{"compound": "AlGeTe", "space_group": "R-3m", "method": "r²SCAN+D3(BJ)", "E_f [eV per atom]": -0.3}
{"compound": "Nb2AlC", "space_group": "R-3m", "system": "+3% biaxial strain in the (0001) plane, other dimensions held", "method": "hybrid DFT (HSE06)", "remark": "without LO-TO splitting", "top zone-centre optical mode [cm^-1]": 631}
{"compound": "NbTiSi", "space_group": "#139", "system": "using the HfTiSi cell parameters", "method": "MS0", "near-Fermi-level density of states (DOS, window half-width ≈ 0.2 eV) [states/eV per atom]": 0.666}
{"compound": "Sn4TiS4Se6", "space_group": "#156", "method": "rVV10", "frequency of the lowest Γ-point optical mode (negative values denote imaginary frequencies) [cm^-1]": -51.92}